Computed values

We ran r²SCAN on NiCu₆Ga (I4/mmm, #139) and found that its shear modulus G is 52.3 GPa, its elastic modulus is 142 GPa, its Poisson ratio is 0.36, its calculated density is 9.13 g cm⁻³, its bulk modulus is 165 GPa and its Ranganathan–Ostoja-Starzewski anisotropy index is 2.6.